Relaxed structures from a DFT study of Pt on S's site in free-standing monolayer 1T-SnS2

They can include metastable forms and reference structures, such as a clean host or a free molecule. Learned potentials proposed many of the starting structures, and made any amorphous part.

A slab (PtS71Sn36, charge -1, net moment 1 μB), relaxed in rev-vdW-DF2:
108
Lattice="22.0974 0 0 -11.0487 19.1369 0 0 0 19" pbc="T T F"
S 2.118 1.147 7.658
S 19.975 1.153 7.655
S 11.043 16.837 7.85
S 5.587 1.082 8.143
S 16.507 1.085 8.14
Sn -0.004 0.111 8.213
S 9.221 1.062 8.21
S 12.874 1.06 8.208
S 7.367 4.297 8.232
S 11.045 4.292 8.23
S 14.731 4.299 8.232
S -7.328 17.003 8.157
S -3.667 16.996 8.232
S 3.66 16.997 8.229
S 7.332 17.003 8.153
S 3.58 4.214 8.334
S 18.509 4.217 8.333
S -0.001 4.263 8.287
S 5.49 7.425 8.33
S 16.604 7.425 8.332
S 9.199 7.466 8.281
S 12.895 7.47 8.283
S 7.347 10.657 8.313
S 11.05 10.673 8.282
S 14.741 10.658 8.316
S -5.513 13.801 8.296
S -1.838 13.775 8.314
S 1.834 13.778 8.313
S 5.51 13.796 8.291
S 9.197 13.844 8.253
S 12.897 13.842 8.255
S 0.001 16.997 8.251
S -1.832 7.407 8.379
S 1.827 7.403 8.378
S -3.668 10.616 8.355
S -0.004 10.597 8.37
S 3.668 10.614 8.352
Sn 3.712 0.035 9.541
Sn 18.383 0.037 9.535
Sn 9.205 16.052 9.65
Sn 7.378 0.004 9.688
Sn 11.048 0.002 9.708
Sn 14.718 0.005 9.685
Sn 5.526 3.2 9.688
Sn 9.21 3.198 9.703
Sn 12.885 3.198 9.702
Sn 16.569 3.202 9.687
Sn 11.047 6.401 9.745
Sn 11.047 12.814 9.733
Sn -5.51 15.958 9.73
Sn 5.508 15.958 9.726
Sn -9.206 16.052 9.655
Sn -1.719 3.021 9.844
Sn 1.718 3.021 9.846
Sn 3.656 6.311 9.835
Sn 18.438 6.312 9.835
Sn 7.361 6.391 9.767
Sn 14.733 6.392 9.768
Sn 5.518 9.556 9.819
Sn 9.208 9.599 9.775
Sn 12.886 9.599 9.777
Sn 16.575 9.558 9.822
Sn -3.681 12.747 9.816
Sn -0.001 12.734 9.823
Sn 3.678 12.746 9.811
Sn -7.373 12.794 9.782
Sn 7.37 12.792 9.778
Sn -1.838 15.939 9.754
Sn 1.836 15.939 9.752
Sn -0.002 6.297 9.854
Sn -1.84 9.528 9.865
Sn 1.836 9.527 9.864
Pt -0.001 1.014 10.598
S -9.329 18.413 10.947
S 9.329 18.41 10.94
S 3.769 2.045 11.149
S 18.324 2.046 11.145
S 11.042 15.042 11.145
S -5.559 18.114 11.132
S 5.558 18.117 11.128
S 7.383 2.116 11.173
S 11.046 2.125 11.188
S 14.717 2.116 11.171
S 9.214 5.317 11.219
S 12.88 5.319 11.22
S -7.403 14.981 11.211
S 7.407 14.981 11.205
S -1.845 18.097 11.202
S 1.845 18.094 11.2
S -1.821 5.195 11.326
S 1.817 5.194 11.327
S 5.551 5.285 11.256
S 16.544 5.283 11.256
S -0.003 8.445 11.345
S -3.691 8.456 11.326
S 3.693 8.456 11.324
S 7.381 8.505 11.277
S 11.05 8.517 11.254
S 14.707 8.505 11.279
S -5.546 11.729 11.292
S -1.847 11.692 11.319
S 1.846 11.695 11.317
S 5.543 11.725 11.288
S 9.228 11.771 11.251
S 12.866 11.767 11.253
S -3.693 14.898 11.254
S 0.003 14.887 11.262
S 3.686 14.897 11.25
